{"formula": "cubic C", "sg": "Fd-3m", "case": "substitutional vanadium, M_tot = 0 μ_B at q = +1, M_tot = 1 μ_B at q = 0", "xc": "HISS", "remark": "such values missed their lab check", "vertical emission energy if radiative (electron capture at charge +1) [eV]": 3.76, "vertical photoionization energy (electron release from charge 0) [eV]": 4.88, "vertical emission energy if radiative (hole capture at charge 0) [eV]": 1.14, "vertical photoionization energy (hole release from charge +1) [eV]": 2.26}
{"formula": "hydroxylated m-HfO2(-111) with 2.3 terminal and 2.3 bridging OH groups per nm²", "case": "band of the Hf-O stretch of OH bonded to Hf (one mode per cell) at the reacting site before the step O-H* + TaCl5 → O-TaCl4* + HCl, cell covering 1.3 square nanometres", "xc": "PBEsol", "mean length of the stretching bonds [Å]": 2.049}
{"formula": "amorphous InGaZnO4 bearing 6.9 OH groups per square nanometer", "case": "surface O atom (bonded to Ga and In, and to Ta of the adsorbate; 0.4 Å below the adsorbate-free surface's top heavy atom) beside the adsorbed product of the step O-Ta(NMe2)4* + H2O → O-Ta(NMe2)3(OH)* + HNMe2 (earlier: Ta(NMe2)5 binds at O-H and loses NMe2 as HNMe2), adsorption density 0.86 nm⁻²", "xc": "PBEsol ΔSCF on r²SCAN+rVV10 geometries", "remark": "its lab check passed, but had no case like this; one small patch, and a learned potential made the glass; the surface is metastable, as it has a lower form; the product may have lower forms", "core-level O 1s binding energy (from the vacuum level of the adsorbate-free surface, calibrated to one measured line) [eV]": 534.92, "core-level O 1s binding-energy shift (relative to the substrate's own line) [eV]": 0.28}
{"formula": "OH adsorbed on GaAs(110), with one OH on each top Ga and one H on each top As", "case": "coverage 0.74 × 10¹⁴ cm⁻², molecular state", "xc": "RPBE-D3//r²SCAN+rVV10", "remark": "not checked against measurements; the surface is metastable, as it has a lower form; at best metastable, as a reacted form is lower in r2SCAN+rVV10; a bond of the surface opens", "adsorption energy (negative if bound) [eV]": -1.60}
{"formula": "hydroxylated α-Al2O3 (0001) facet with bridge-bonded OH at a surface concentration of 15.3/nm²", "case": "C atom (in a molecule with no bond to the surface; bonded to 3 H and N; one of 2 alike) of intact adsorbed SiMe3(NMe2), adsorption density 0.73 nm⁻²", "xc": "HSE06 ΔSCF on r²SCAN+rVV10 geometries", "remark": "not checked against measurements", "core-level C 1s binding-energy shift (relative to C bonded to 3 H and N in gaseous SiMe3(NMe2)) [eV]": -0.74}
{"formula": "gas-phase oxidative addition of CH4 to the iridium complex Ir(hfac)(CO), yielding IrH(hfac)(CH3)(CO)", "case": "hfac: hexafluoroacetylacetonate", "xc": "transition-state theory with Eckart tunneling on ωB97M-V//ωB97X-D3(BJ)", "remark": "this method missed its lab check on rates; in ωB97M-V at 300 °C it's limited by collisions, so only an upper bound; overstated, as the saddle lies below the reactants; may be far slower at low pressure", "log10 of the rate constant in cm³ molecule⁻¹ s⁻¹ (100 °C, high-pressure limit)": -9.3, "log10 of the rate constant in cm³ molecule⁻¹ s⁻¹ (200 °C, high-pressure limit)": -9.2, "log10 of the rate constant in cm³ molecule⁻¹ s⁻¹ (300 °C, high-pressure limit)": -9.2, "log10 of the rate constant in cm³ molecule⁻¹ s⁻¹ (400 °C, high-pressure limit)": -9.1}
{"formula": "entrance-channel complex of the gas-phase InCl3 + SiH2I2 → InCl2I + SiH2ClI exchange reaction", "case": "spin-zero state", "xc": "r²SCAN-D4//ωB97X-D3(BJ)", "remark": "not checked against measurements", "enthalpy at 298 K relative to the separated reactants [kJ/mol]": -43.7}
{"formula": "Si0.5Ge0.5(100), with OH on each dimer's Si and H on its Ge, on alternate sides of the row", "case": "surface Si atom (bonded to O, Si and Ge, and to O of the adsorbate; 1.4 Å below the adsorbate-free surface's top heavy atom) beside reacted RuO4 (split into O2Ru (on Ge and Si), O (on Si) and O (on Ge and Si)), coverage 0.82 per nm²", "xc": "r²SCAN+rVV10", "remark": "one random arrangement of the alloy; other products may be lower", "bond length Si-O [Å]": 1.64, "bond length Si-Si [Å]": 2.37, "bond length Si-Ge [Å]": 2.37, "bond length Si-O (to the adsorbate) [Å]": 1.63}
{"formula": "amorphous InZnO_x (In/Zn = 2/1)", "case": "O atom (bonded to 3 In; 2.78 Å from the defect) at an O vacancy holding one H (charge -1; as H on metal; the missing O was bonded to 2 In and 1 Zn; nearest metals In at 1.4 Å, In at 2.0 Å, Zn at 3.1 Å, Zn at 3.2 Å and In at 3.7 Å)", "xc": "HSE06 on r²SCAN geometries", "remark": "such values missed their lab check; a learned potential made the glass; metals trap two of the electrons, and in HSE06 such forms are almost never as stable as charge +1; includes a lasting rearrangement of the glass", "quadrupole coupling C_Q of ¹⁷O [MHz]": 5.78}
{"formula": "the reaction cyclo[CH(SiI2)CHCHCHCH]* → (Cp)* + SiI2* on Si/Ti-terminated Ti5Si3(0001)", "xc": "optB88-vdW//rev-vdW-DF2", "remark": "the same calculation in rev-vdW-DF2 missed its lab check; the surface itself rearranges; the program warned about an electronic state", "activation barrier from the adsorbed reactant [eV]": 0.95}
{"formula": "bilayer of WSiGeN4 (N-Si-N-W-N-Ge-N from the bottom) in AbBcBbA BcCaCcB stacking", "case": "stacking sequence read from the bottom up, capital letters denote anions", "xc": "optB86b-vdW", "remark": "not checked against measurements", "interlayer spacing between the facing atomic planes [Å]": 2.944, "electrostatic potential step (vacuum above minus below) [mV]": -895.2, "interlayer shear mode of rigid layers [cm-1]": 13.9, "interlayer breathing mode of rigid layers [cm-1]": 25.9}
{"formula": "surface step RhCl(PF3)2* + Si* → Rh(PF3)2* + SiCl* on an Rh(211) slab carrying 4.5 preadsorbed Si atoms per nm²", "case": "1.78 nm² of surface per periodic cell", "xc": "harmonic transition-state theory on r²SCAN+rVV10//rev-vdW-DF2", "remark": "the same calculation in rev-vdW-DF2 missed its lab check on clean surfaces' barriers; a bond is so stretched that an adsorbate may be little more than its pieces; it may split as it lands; the slab's lower magnetic state isn't used; may be too fast, as any rise to the separated fragments isn't counted", "log10 of the forward rate constant in s⁻¹ (200 °C, per site at unit coverages)": 2.2, "log10 of the forward rate constant in s⁻¹ (300 °C, per site at unit coverages)": 4.1, "log10 of the forward rate constant in s⁻¹ (400 °C, per site at unit coverages)": 5.4}
{"formula": "hexagonal TaN", "sg": "P-62m", "case": "cleavage along the (10-10) plane, ε structure, separation between atomic layers 1.50 Å apart, terminations Ta+N and Ta", "xc": "PBEsol on rescaled r²SCAN geometries", "remark": "not checked against measurements; may be of another magnetic state", "rigid work of separation (both faces together, unrelaxed) [J/m²]": 7.38, "peak traction (in rigid separation, estimated at r2SCAN's peak opening) [GPa]": 57.7}
{"formula": "bare Ta(110)", "case": "ordered monolayer of the alcohol C12H26O (R-OH → RO* + ½ H2, R = dodecyl), 4.35 molecules per nm², 1 per cell", "xc": "optB88-vdW on rev-vdW-DF2 geometries", "remark": "this kind of calculation missed its lab check; such changes were mostly too negative; noisy by about 0.05 eV", "change in work function on coating [eV]": -2.28}
{"formula": "clean Cu(100)", "case": "reacted Mo(CO)6 (split into C5MoO5 (on Cu) and CO (on Cu)), adsorption density 0.99 nm⁻²", "xc": "r²SCAN on r²SCAN+rVV10 geometries", "remark": "other products may be lower", "work function with the adsorbate [eV]": 5.18}
{"formula": "orthorhombic TiSi2", "sg": "Fddd", "case": "C54-type, b < a < c, compressive loading in the [100] direction, all other stress components zero", "xc": "r²SCAN", "remark": "past the first instability in r2SCAN", "lowest phonon frequency (over a small supercell's wavevectors without the translations, negative if imaginary, at 12% compressive strain) [THz]": -0.69, "lowest phonon frequency (over a small supercell's wavevectors without the translations, negative if imaginary, at 14% compressive strain) [THz]": -3.69, "lowest phonon frequency (over a small supercell's wavevectors without the translations, negative if imaginary, at 14.8% compressive strain) [THz]": -4.77}
{"formula": "GaP", "case": "Au_Ga, charge -1, spin 1/2, about Cs symmetry, nucleus: P with 4 Ga at 2.36 to 2.38 Å, 7.69 Å from the atom with the most spin, mean of 2 alike", "xc": "r²SCAN on HSE06 geometries", "net spin on the atom (in its Voronoi cell) [electrons]": 0.025}
{"formula": "gaseous RhH(CO)4", "case": "name: tetracarbonylhydridorhodium", "xc": "binary-encounter-Bethe (BEB) theory on G0W0 levels//ωB97X-D3(BJ)", "remark": "not checked against measurements", "peak total electron-impact ionization cross section [Å²]": 18.0, "electron energy at the peak of the ionization cross section [eV]": 89}
{"formula": "Si3Ge (P-4m2) doped with nitrogen to 2.5×10²⁰ cm⁻³ (2.08% of the germanium sites)", "case": "ordered alloy host, neutral dopants in a periodic supercell, lattice fixed at undoped r2SCAN values, C_s site, without spin-orbit coupling", "xc": "TASK on r²SCAN geometries", "remark": "not checked against measurements; another form is close in energy, and other methods may prefer it", "shift on doping of the lowest level into which the conduction band edge splits (minority spin) [eV]": -0.069, "spectral weight of the lowest level into which the conduction band edge splits (minority spin) [%]": 73, "shift on doping of the second-lowest level into which the conduction band edge splits (minority spin) [eV]": 0.164, "spectral weight of the second-lowest level into which the conduction band edge splits (minority spin) [%]": 21}
{"formula": "amorphous InGaZnO_x (In/Ga/Zn molar ratio 3/1/2)", "case": "Zn atom (neighbours O at 2.00, 2.06, 2.08, 2.15 and 2.15 Å; nearest metal Zn at 3.04 Å; 2.56 Å from the defect) at interstitial H (charge +1; as a hydroxyl; nearest metals In at 2.4 Å, In at 2.4 Å, Ga at 2.4 Å, Zn at 2.6 Å and Zn at 3.2 Å)", "xc": "LAK ΔSCF on r²SCAN geometries", "remark": "not checked against measurements; a learned potential made the glass; without the cell's charged background, about 0.2 eV higher per unit of positive charge", "core-level Zn 2p binding-energy shift (relative to its element's mean in the defect-free film) [eV]": 0.32}
{"formula": "substitutional F on the O site in amorphous Ga-Zn-O (Ga:Zn = 2:1)", "case": "at an O position whose bonds measured 1.82 and 1.95 Å to Ga and 1.98 Å to Zn before the defect was introduced", "xc": "r²SCAN", "remark": "a learned potential made the glass; not checked against measurements; one site in one model", "reaction energy of filling the O vacancy (negative if favourable) (from ½F2, charge 0 when empty and +1 when filled, Fermi level at the conduction band minimum) [eV]": -4.34, "reaction energy of filling the O vacancy (negative if favourable) (from ½F2, charge +2 when empty and +1 when filled, Fermi level at the conduction band minimum) [eV]": -4.69}
{"formula": "one F atom on free-standing graphene with a four-atom hole (one C and its three neighbours) whose 6 rim atoms each carry one H", "xc": "transition-state theory on r²SCAN+rVV10", "remark": "not checked against measurements; only between two bound sites, not for getting free; leaving the opening costs more; rough, by a factor of ten or more; no tunnelling", "log10 of the rate of crossing the barrier through the sheet in s⁻¹ (from where it lands, 25 °C)": 1.4, "log10 of the prefactor for crossing the barrier through the sheet in s⁻¹ (from where it lands, 25 °C)": 13.4, "log10 of the rate of crossing the barrier through the sheet in s⁻¹ (from where it lands, 400 °C)": 7.9, "log10 of the prefactor for crossing the barrier through the sheet in s⁻¹ (from where it lands, 400 °C)": 13.3}
{"formula": "4H-SiC", "case": "defect pair of Si-site Sc and Si-site vanadium, kk configuration on Si sites, total magnetic moment 1 μ_B for q = +1 and 0 μ_B for q = 0, metastable configuration for q = 0", "xc": "HISS", "remark": "such values missed their lab check", "relaxation energy (charge +1, from the geometry of charge 0) [eV]": 0.49, "Huang Rhys factor (charge +1, from the geometry of charge 0)": 8.1, "effective phonon energy (charge +1, along the +1/0 configuration coordinate) [meV]": 54, "relaxation energy (charge 0, from the geometry of charge +1) [eV]": 0.53, "Huang Rhys factor (charge 0, from the geometry of charge +1)": 8.6, "effective phonon energy (charge 0, along the +1/0 configuration coordinate) [meV]": 56}
{"formula": "amorphous GaZnO_x (Ga/Zn = 1/1)", "case": "O atom (neighbours Ga at 1.82 Å (which has 4 O), Ga at 1.83 Å (4 O), Zn at 1.93 Å (4 O)), pristine, quenched model 5, 1 eV broadening, energies calibrated against the measured ZnO peak", "xc": "LAK with a full core hole on r²SCAN geometries", "remark": "such values missed their lab check; a learned potential made the glass", "onset of the O K-edge absorption (where the cross-section reaches 0.25 Mb) [eV]": 532.87, "centroid of the O K-edge absorption (over 528 to 548 eV) [eV]": 538.67, "peak energy of the O K-edge absorption (1st of 2 peaks) [eV]": 536.5, "peak energy of the O K-edge absorption (2nd of 2 peaks) [eV]": 538.1}
{"formula": "beta-Ga2O3", "sg": "C2/m", "case": "Fe_Ga-Si_Ga, minimum-energy configuration at every charge state", "xc": "r²SCAN", "remark": "the pair may not be bound; its two charges lie on unlike sites or axes; not checked against measurements", "transition level above valence band (+2/+1) [eV]": 0.26, "pressure coefficient of the transition level's height above the valence band (+2/+1) [meV/GPa]": 16, "pressure coefficient of the transition level's depth below the conduction band (+2/+1) [meV/GPa]": 29}
{"formula": "Al(C2H5)2* + CuI* → Al(C2H5)2I* + Cu* reaction on the θ phase of CuAl2, (101) surface, Al/Cu-terminated", "xc": "r²SCAN+rVV10//rev-vdW-DF2", "remark": "the same calculation in rev-vdW-DF2 missed its lab check", "activation barrier from the separately adsorbed reactants [eV]": 0.10}
{"formula": "Al(CH3)2Cl adsorbed on Al-terminated RuAl(100) precovered with 1.9 dmbd per nm²", "case": "1.61 nm² cell, dmbd: 2,3-dimethylbutadiene", "xc": "RPBE//rev-vdW-DF2", "remark": "the same calculation in rev-vdW-DF2 missed its lab check on clean surfaces; the clean surface's cell may differ in width", "change in adsorption energy from the clean surface (positive if weaker) [eV]": 0.85}
{"formula": "unmodified anatase TiO2(001)", "case": "etch step (*Cl)2(*O)TiCl2 → the surface without it + TiCl4(g) (TiCl4 leaving; once the site has reacted with 4 HCl), simulation cell with a 1.28 nm² cross-section parallel to the surface", "xc": "RPBE//r²SCAN+rVV10", "remark": "not checked against measurements; it's only for a move to another site; the surface is metastable, as it has a lower form", "reaction energy (to the adsorbed products, before desorption) [eV]": 0.67}
{"formula": "substrate-free Hf0.5Zr0.5O2 film 6 cation layers thick, cut parallel to the (101) plane of the tetragonal P42/nmc crystal", "case": "indexed on a 3.6 × 3.6 × 5.2 Å cell, Hf and Zr in alternate planes, with 2 H2O taken up on each face, doped with 1 Sr for Hf and 1 O vacancy per 45 Å² cell, dopants in the middle layers", "xc": "r²SCAN+rVV10", "remark": "not checked against measurements", "mean effective coordination number of Sr": 7.9, "mean bond length of Sr [Å]": 2.487, "mean Bader charge of Sr [e]": 1.60, "shortest distance from Sr to O vacancy [Å]": 4.05, "mean change in the bond vectors far from the dopants [Å]": 0.15}
{"formula": "a free-standing (-111) film of 6 cation layers cut from monoclinic (P21/c) Hf0.5Zr0.5O2", "case": "Hf and Zr in alternate planes, bare, doped with 1 La for Hf and 1 F for O per 44 Å² cell, dopants in the outermost cation layer", "xc": "r²SCAN+rVV10", "remark": "this method missed its lab check", "segregation energy from the film's middle (negative if favorable) [eV per La]": -2.514}
{"formula": "amorphous InGaO_x (In/Ga = 1/5)", "case": "O atom (bonded to 1 In and 2 Ga; 3.07 Å from the defect) at an O vacancy holding one H (charge -1; as H on metal; the missing O was bonded to 1 In and 2 Ga; nearest metals In at 1.9 Å, Ga at 2.0 Å, Ga at 2.8 Å, Ga at 3.5 Å and Ga at 3.6 Å)", "xc": "r²SCAN", "remark": "such values missed their lab check; a learned potential made the glass; it may ionize in a larger cell; metals trap two of the electrons, and in HSE06 such forms are almost never as stable as charge +1", "quadrupole coupling C_Q of ¹⁷O [MHz]": 4.91, "field-gradient asymmetry η": 0.45}
{"formula": "the reaction Ru(tmm)(CO)3* → Ru(CO)3* + tmm* on Ru(10-15) precovered with 8.9 O per nm²", "case": "1.69 nm² cell, tmm: trimethylenemethane", "xc": "rev-vdW-DF2", "remark": "this method missed its lab check on clean surfaces' barriers; the layer has a lower arrangement that the search missed; the layer rearranges into a higher form than its reference, and a lower one may exist; the search may have missed a lower arrangement of the layer", "energy of the transition state relative to the gas-phase reactant [eV]": -1.77}